Task: estimate the r2SCAN+rVV10 result for BaY2TiO6 (space group Pnma, No. 62).
Answer: heat of formation -3.64 eV atom⁻¹

Task: estimate the r2SCAN+rVV10 result for In2V2Te5 (space group P-6m2, No. 187).
Answer: calculated density 5.94 g/cc, energy relative to competing phases 87 meV per atom, atomisation energy per atom 3.51 eV atom⁻¹ and DOS at the Fermi level 0.29 per eV per atom

Task: estimate the r2SCAN+U result for the (10-1) surface plane of CuNi2O3 (space group C2/m, No. 12).
Answer: γ_surf 0.87 J/m²

Q: What does DFT (PBEsol) give for Sc2V5Fe4Ni2Sb7 (space group I-4m2) (remark: the magnetic order is undecided)?
A: The largest atomic magnetic moment is 0.52 μ_B, the magnetization is 0.04 T, the magnitude of the spin polarization at the Fermi level is 53 % and the energy of the lowest non-ferromagnetic order relative to the ferromagnetic state is 0.0 meV per magnetic atom.

Q: What does r2SCAN+U give for Cu3VO4 (space group I-42m, No. 121)?
A: The heat of formation is -1.28 eV atom⁻¹.

Task: estimate the r2SCAN meta-GGA result for Ni2TiS4 (space group P2/m, No. 10).
Answer: largest atomic magnetic moment 1.20 μ_B, magnetization 0.00 T and magnitude of the spin polarization at the Fermi level 0.00 %

Q: What does r2SCAN+rVV10 give for Sc(H2PO4)3 (space group R3c, No. 161)?
A: The modulus of elasticity in shear is 18 GPa and the Young's modulus E is 43 GPa.

Q: What does r2SCAN meta-GGA give for Er2Ga3N5 (space group Pca21, No. 29) (no spin) (remark: 4f levels left out)?
A: The theoretical smallest valence-to-conduction band separation at the same k-point is 1.13 eV.